Simulation summary

mTASK gives At2 Pb1 (P63mc, hexagonal) a hole conductivity effective mass (directional harmonic mean) of 0.605 m_0.
GGA-PBEsol gives phase III KNO3 (+1% biaxial strain in the (10-10) plane) (remark: doubtful) a hole conductivity effective mass (directional harmonic mean) of 3.425 m_0.
GGA-PBEsol predicts that Cl6 Mn1 Na2 Sn1 (R3, rhombohedral) has a hole conductivity effective mass (directional harmonic mean) of 0.748 m_0, a Voigt–Reuss–Hill shear modulus of 10.64 GPa, a Hill Young's modulus E_H of 28.56 GPa, an elastic stiffness constant C11 of 43.70 GPa, an elastic stiffness constant C12 of 23.32 GPa and an elastic stiffness constant C13 of 24.28 GPa.
GGA-PBEsol gives F3 I1 Pd1 Rb2 (Amm2, orthorhombic) (remark: doubtful) a hole conductivity effective mass (directional harmonic mean) of 0.926 m_0.
LDA gives Cs1 K1 Li1 Te4 V1 (I-4, tetragonal) a hole conductivity effective mass (directional harmonic mean) of 1.167 m_0.
GGA-PBEsol gives Ag1 Ba2 O6 Sb1 (I4/m, tetragonal) (remark: doubtful) a hole conductivity effective mass (directional harmonic mean) of 2.232 m_0.
r²SCAN predicts that K3 Lu3 S2 Se4 (C2/m, monoclinic) has a hole conductivity effective mass (directional harmonic mean) of 0.465 m_0, a highest Γ-point phonon frequency of the simulation cell of 249.4 cm⁻¹ and a ΔE_mix vs. P-3m1 KLuSe2 and P-3m1 KLuS2 of 4.322 meV per atom.
r²SCAN gives Be7 Mg1 S5 Se3 (P3m1, trigonal) a hole conductivity effective mass (directional harmonic mean) of 0.584 m_0.
LDA gives MgCd2ZnTe4 (P-42m) a hole conductivity effective mass (directional harmonic mean) of 0.194 m_0.
GGA-PBEsol predicts that TlInTi2O7 (C2) has a hole conductivity effective mass (directional harmonic mean) of 1.244 m_0, a Voigt–Reuss–Hill shear modulus of 36.33 GPa, a Hill Young's modulus E_H of 99.24 GPa, a highest Γ-point phonon frequency of the simulation cell of 846.6 cm⁻¹, a ΔE_mix vs. C2/m In2Ti2O7 and C2/m Tl2Ti2O7 of -0.433 meV per atom and an isotropic Poisson ratio (VRH) of 0.366.
BEEF-vdW gives Ca1 Nb2 O6 (C2/m, monoclinic) (remark: doubtful) a hole conductivity effective mass (directional harmonic mean) of 1.692 m_0.
GGA-PBEsol predicts that K2TeBr4I2 (C2/m) has a hole conductivity effective mass (directional harmonic mean) of 1.025 m_0, a Voigt–Reuss–Hill shear modulus of 3.30 GPa, a Hill Young's modulus E_H of 8.99 GPa, an isotropic Poisson ratio (VRH) of 0.363 and a longitudinal wave velocity of the polycrystalline aggregate of 1.964 km s⁻¹.
TASK predicts that RbLiMgS2 (I-4m2) has a hole conductivity effective mass (directional harmonic mean) of 1.408 m_0.
r²SCAN gives Mg6 O8 Pb1 (Fm-3m, cubic) (remark: doubtful) a hole conductivity effective mass (directional harmonic mean) of 1.490 m_0.
r²SCAN gives Be8 O7 Se1 (P3m1, trigonal) a hole conductivity effective mass (directional harmonic mean) of 0.777 m_0, a highest Γ-point phonon frequency of the simulation cell of 925.3 cm⁻¹ and a ΔE_mix vs. P63mc BeO and P63mc BeSe of 260.7 meV per atom.
rSCAN gives Cl6 Ge1 Na2 Sn1 (R3, rhombohedral) a hole conductivity effective mass (directional harmonic mean) of 1.725 m_0.